DFT results

Within r2SCAN, K$_{2}$MgSn in No. 176 is found to have a formation enthalpy of -0.1 eV/atom.
ZrSi2N4 in P63/mmc (no spin) was studied in r2SCAN, where its formation enthalpy equals -1.2 eV/atom.
Ta$_{8}$Ni$_{33}$Te$_{8}$ in No. 99 was studied in r2SCAN, where its formation enthalpy equals -0.3 eV/atom.
Ti$_{19}$S$_{20}$ in No. 8 was studied in r2SCAN, where its formation enthalpy equals -1.6 eV/atom.
K2W2O7 in P21212 was studied in r2SCAN, where its formation enthalpy equals -2.4 eV/atom.
La$_{32}$RuBi$_{15}$Sb$_{16}$ in No. 221 was studied in r2SCAN+rVV10, where its formation enthalpy equals -1.3 eV/atom.
Ni$_{5}$Ge$_{3}$ in No. 139 was studied in r2SCAN, where its formation enthalpy equals -0.1 eV/atom.
Ni$_{7}$MnO$_{8}$ in No. 225 was studied in r2SCANh, where its formation enthalpy equals -1.5 eV/atom.
Within r2SCAN, LaCrB₄ in Pbam, #55 is found to have a formation enthalpy of -0.5 eV/atom.
LuGaO$_{3}$ in No. 148 was studied in r2SCAN, where its formation enthalpy equals -2.9 eV/atom.
Within r2SCAN, Fe2OsAl2 in I4/mmm is found to have a formation enthalpy of -0.3 eV/atom.
Be$_{5}$TiN$_{4}$ in No. 194 was studied in r2SCAN, where its formation enthalpy equals -1.2 eV/atom.